Task: estimate the r2SCAN meta-GGA result for Ge1 Na2 S3 (P2₁/c).
Answer: volume 23.4 Å³/atom

Task: estimate the r2SCAN meta-GGA result for Ag6 Mg1 Sn1 (P4/mmm).
Answer: volume 18.1 Å³/atom

Q: What does r2SCAN+rVV10 give for Bi2 In2 Te5 (P3̄m1)?
A: The volume is 32.7 Å³/atom.

Q: What does r2SCAN+rVV10 give for P4 Si1 Sr4 (P4̄3n)?
A: The volume is 26.5 Å³/atom.

Task: estimate the r2SCAN meta-GGA result for Ag2 Mg1 Mn1 O4 (P2/c).
Answer: volume 11.8 Å³/atom

Task: estimate the r2SCAN meta-GGA result for Co2 Si1 V1 (Fm3̄m).
Answer: volume 11.2 Å³/atom

Task: estimate the r2SCAN+rVV10 result for Ge1 Ti2 (P6₃/mmc).
Answer: volume 15.5 Å³/atom

Q: What does r2SCAN meta-GGA give for Mg1 P1 Rh1 (P2₁3)?
A: The volume is 17.1 Å³/atom.

Task: estimate the r2SCAN meta-GGA result for Ga2 Ge1 S1 (I4̄2d).
Answer: volume 22.1 Å³/atom

Task: estimate the r2SCAN meta-GGA result for Au1 Pd6 Te1 (Fm3̄m).
Answer: volume 16.0 Å³/atom

Q: What does r2SCAN+U give for Cu2NiGeO5 (C2/m)?
A: The volume is 11.8 Å³/atom.

Task: estimate the r2SCANh result for ordered Mg₀.₅Hg₀.₅GeP₂ (I4̄).
Answer: volume 22.0 Å³/atom

Task: estimate the r2SCAN meta-GGA result for Bi1 Ge2 La4 (I4̄2d).
Answer: volume 31.3 Å³/atom

Q: What does r2SCAN meta-GGA give for Fe1 Ga2 Hf6 (P6̄2m)?
A: The volume is 19.2 Å³/atom.

Q: What does r2SCAN+U give for Al1 Fe1 O5 Ti1 (Cmc2₁)?
A: The volume is 10.8 Å³/atom.

Q: What does r2SCAN+rVV10 give for Mn1 S6 Ti2 (P3̄m1)?
A: The volume is 18.9 Å³/atom.